At the WC level, a (10-10) film of Sr (about 11 Å thick, with Mg for the outermost Sr) shows a mean density of states in a window of roughly ±0.2 eV centred on E$_F$ of 1.085 states/eV per atom.
At the PBEsol level, the (100) surface plane of Mg$_3$H$_2$Cl$_4$ (No. 139) (3.6 Å film) shows an ionisation energy of 7.38 eV.